Simulation summary

Q: What does r2SCAN on PBEsol geometries give for randomly placed Ir atoms on Si sites in iridium monosilicide (Pnma) (3.0 per 100 lattice sites, or 6% of the Si sites) (remark: a cell changed shape, which a film might not allow)?
A: The electronic density of states at the Fermi energy, N(EF) is 0.35 states/(eV atom).

Task: estimate the HSE06 on r2SCAN+rVV10 geometries result for GaN with 25% cation-site Er doping in the layered-hexagonal (h-BN-type) phase, layers held planar (stress-free, one quasi-random Ga36Er12N48 cell) (remark: not checked against measurements; 4f levels left out).
Answer: valence-band-edge shift from the wurtzite phase, referenced to the anions 0.78 eV and E_CBM − E_CBM(wurtzite), aligned at the anions -0.12 eV

Q: What does LAK on r2SCAN geometries give for an O atom (bonded to 1 In and 2 Ga at 1.81 to 2.08 Å) in low-density amorphous InGaZnO4 (5.24 g/cm³) (defect-free, quenched sample 6) (remark: such values missed their lab check; a learned potential made the glass)?
A: The ¹⁷O C_Q is 4.73 MHz.

Task: estimate the LDA on rescaled PBEsol geometries result for the (113) surface of titanium(III) nitride (Fm-3m) (unreconstructed, vicinal to N-ended (111), second lowest-energy edge termination in PBEsol at midway chemical potentials, whose least coordinated atom is Ti with 3 neighbours, with 1.3 fewer N atoms per period than the crystal and its terraces would have) (remark: not checked against measurements).
Answer: WF 3.58 eV
In the lab, TiN (Fm-3m) shows a work function of 3.75 eV.

Task: estimate the r2SCAN ΔSCF on r2SCAN+rVV10 geometries result for an F atom (in CHF2; bonded to C; one of 2 alike) of reacted CF2 (turned into CHF2 (with H from the slab, on O)) on Si(100)-(2×1), with one OH and one H on each dimer, and every OH on the same side of the row (coverage 0.85 per nm²) (remark: other products may be lower).
Answer: EB(F 1s) (adsorbate-free surface E_vac = 0, calibrated to one experimental line) 691.40 eV

Q: What does r2SCAN+rVV10 give for MoCl5 adsorbed on a full inhibitor layer of acetic acid (bound by AcOH + OH* → C2H3O2* + H2O; 5.7 per nm²) on (0001) surface of wurtzite CoO bearing 5.7 bridging OH groups per square nanometre, representing cobalt native oxide (1.40 nm² cell) (remark: its electronic state is in doubt; the adsorbed precursor is ionized, so this holds only at about one per cell)?
A: The closest Cl···H contact, Cl of the molecule to H of an inhibitor is 2.75 Å, the height of the precursor Mo atom above the topmost heavy atom of the undisturbed layer is 2.6 Å and the sum of the Bader net atomic charges over the adsorbed molecule is -0.48 e.

Q: What does r2SCAN+rVV10 give for Ce-doped polar orthorhombic ZrO2 (Pca2₁) with Ce on 6.25% of cation sites ((111) film at +2% biaxial strain, one quasi-random Zr30Ce2O64 cell, uniform polarization reversal with the polar and spacer layers swapping roles)?
A: The mean displacement of the anion sublattice relative to the cation sublattice is 0.509 Å and the effective charge of an anion over its travel is -1.95 e.

Q: What does PBEsol give for P substituting for Si at the coincidence interface of tetragonal WSi2(110) with Ti-terminated TiN(111) (one solute atom per 0.71 nm², matched at 4:9 surface cells, rotated by 0.2°, TiN strained by 1.2% and 0.4%) (remark: the same calculation in r2SCAN missed its lab check; an idealized interface, with no sites tried inside the TiN; the conductor would break within itself first)?
A: The Rice-Wang ΔW_sep per solute, solute retained on the cleaved WSi2 surface (< 0 embrittling) is 0.13 eV.